DFT results

| Crystal | Symmetry | System | Theory | Density of states N(E) averaged over approximately EF ± 0.2 eV [states/eV per atom] |
|---|---|---|---|---|
| trigonal Ti2ZrSe2Te4 | P3m1, No. 156 | biaxially strained by +1.6% in the (0001) plane, cell otherwise fixed | r²SCAN+SOC | 0.537 |
| rhombohedral Ta2NbB6 | R-3m, No. 166 | - | r2SCAN | 0.317 |